transition-state theory on optB88-vdW//r2SCAN+rVV10 predicts that MoOCl4 adsorbed on a full inhibitor layer of butanethiol (bound by BuSH → C4H9* + S* + ½ H2; 2.7 per nm²), less one molecule per cell, on bare W(110) (1.48 nm² cell, gas at 10 Pa) (remark: not checked against measurements; with estimated vibrations) has a log10 θeq of the intact molecule at 400 °C, neglecting reactions of 0.0. transition-state theory on rev-vdW-DF2//r2SCAN+rVV10 predicts that MoO2Cl2 adsorbed on a full inhibitor layer of aniline (bound by aniline → C6H6N* + H*; 1.4 per nm²) on dried amorphous SiO2, with strained, exposed Si and 1.4 free OH per nm² (1.45 nm² cell, gas at 10 Pa) (remark: not checked against measurements; one patch of a glass that a learned potential made; the slab has a lower form; with estimated vibrations) has a log10 θeq of the intact molecule at 400 °C, neglecting reactions of -10.4. transition-state theory on ωB97M-V//r2SCAN+rVV10 predicts that tricarbonyl(2,3-dimethylbutadiene)ruthenium adsorbed on a full inhibitor layer of acetylacetone (enol) (bound by Hacac + NH2* → C5H7O2* + NH3; 3.4 per nm²), less one molecule per cell, on amorphous Si3N4 with 4.3 NH2 and 4.3 NH per nm² (1.16 nm² cell, gas at 10 Pa) (remark: not checked against measurements; one patch of a glass that a learned potential made; the slab has a lower form; with estimated vibrations) has a log10 θeq of the intact molecule at 250 °C, neglecting reactions of -7.1. transition-state theory on r2SCAN+rVV10 gives trimethylaluminium adsorbed on a full inhibitor layer of butanethiol (bound by BuSH → C4H9S* + ½ H2; 6.1 per nm²), less one molecule per cell, on clean Cu(111) surface (1.48 nm² surface unit cell, gas-phase pressure of 10 Pa) (remark: not checked against measurements; with estimated vibrations) a log10 θeq of the intact molecule at 250 °C, neglecting reactions of -7.9. transition-state theory on rev-vdW-DF2//r2SCAN+rVV10 predicts that H2 adsorbed on a full inhibitor layer of benzotriazole (bound by benzotriazole + OH* → C6H4N3* + H2O; 3.6 per nm²) on amorphous Al2O3 with 7.2 OH/nm² (1.11 nm² surface unit cell, gas-phase pressure of 10 Pa) (remark: r2SCAN+rVV10 missed its lab check on layers' densities and losses; includes a surface proton's move; one patch of a glass that a learned potential made; the slab has a lower form) has a log10 θeq of the intact molecule at 250 °C, neglecting reactions of -8.1. transition-state theory on rev-vdW-DF2//r2SCAN+rVV10 gives tetrakis(tert-butoxo)hafnium adsorbed on a full inhibitor layer of (dimethylamino)trimethylsilane (bound by SiMe3(NMe2) → SiC5H14N* + ½ H2; 1.9 per nm²) on clean Ru(0001) surface (1.57 nm² surface unit cell, gas-phase pressure of 10 Pa) (remark: not checked against measurements; with estimated vibrations) a log10 θeq of the intact molecule at 250 °C, neglecting reactions of -16.7. transition-state theory on rev-vdW-DF2//r2SCAN+rVV10 predicts that MoCl5 adsorbed on a full inhibitor layer of CF3COOH (bound by CF3COOH → C2OF3* + O* + ½ H2; 3.9 per nm²) on clean Mo(110) surface (1.54 nm² surface unit cell, gas-phase pressure of 10 Pa) (remark: not checked against measurements; with estimated vibrations) has a log10 θeq of the intact molecule at 400 °C, neglecting reactions of -9.7. transition-state theory on r2SCAN+rVV10 predicts that tricarbonyl(trimethylenemethane)ruthenium adsorbed on a full inhibitor layer of pivalic acid (bound by tBuCOOH → C5H9O2* + ½ H2; 3.9 per nm²), less one molecule per cell, on bare TiN(100) (1.78 nm² cell, gas at 10 Pa) (remark: not checked against measurements; with estimated vibrations) has a log10 θeq of the intact molecule at 250 °C, neglecting reactions of -10.1. transition-state theory on HSE06-D3(BJ)//r2SCAN+rVV10 predicts that MoO2Cl2 adsorbed on a full inhibitor layer of (dimethylamino)trimethylsilane (bound by SiMe3(NMe2) → SiC3H9* + C2H6N*; 0.8 per nm²) on bare a-HfO2 (1.19 nm² surface unit cell, gas-phase pressure of 10 Pa) (remark: not checked against measurements; one patch of a glass that a learned potential made; with estimated vibrations) has a log10 θeq of the intact molecule at 400 °C, neglecting reactions of -0.7. transition-state theory on optB88-vdW//r2SCAN+rVV10 gives tricarbonyl(trimethylenemethane)ruthenium adsorbed on a full inhibitor layer of butanethiol (bound by BuSH + OH* → C4H9S* + H2O; 2.7 per nm²), less one molecule per cell, on amorphous TiO2 with 4.1 OH/nm² (1.46 nm² surface unit cell, gas-phase pressure of 10 Pa) (remark: not checked against measurements; one patch of a glass that a learned potential made; with estimated vibrations) a log10 θeq of the intact molecule at 250 °C, neglecting reactions of -6.9. transition-state theory on r2SCAN+rVV10 predicts that MoCl5 adsorbed on a full inhibitor layer of butanethiol (bound by BuSH + OH* → C4H9S* + H2O; 3.0 per nm²) on hydroxylated m-ZrO2(-111) with 4.5 bridging OH/nm² (1.33 nm² surface unit cell, gas-phase pressure of 10 Pa) (remark: not checked against measurements; with estimated vibrations) has a log10 θeq of the intact molecule at 400 °C, neglecting reactions of 0.0.